First-principles data

With r²SCAN+rVV10, we obtain for CsPdSn in Pnma, #62 a density of 6.03 g/cm³, an energy above competing phases of -7 meV/atom, a cohesive energy of 3.34 eV/atom and a states at Fermi level of 0.20 per eV per atom. Calculations on Zr4NiZn in P4/mmm, #123 with r2SCAN yield a density of 6.98 g/cm³, an energy above competing phases of 31 meV/atom, a cohesive energy of 5.04 eV/atom and a states at Fermi level of 0.64 per eV per atom. Experiment gives Sr2Sn (Pnma) a density of 4.29 g/cm³ (NiSiTi type, X-ray diffraction). Calculations on Sr2Sn in Pnma with r2SCAN yield a density of 4.25 g/cm³, an energy above competing phases of -65 meV/atom and a cohesive energy of 3.02 eV/atom. With r2SCAN, we obtain for Zr5Sn2C3 in R-3m, #166 a density of 7.09 g/cm³, an energy above competing phases of -2 meV/atom, a cohesive energy of 6.69 eV/atom and a states at Fermi level of 0.27 per eV per atom.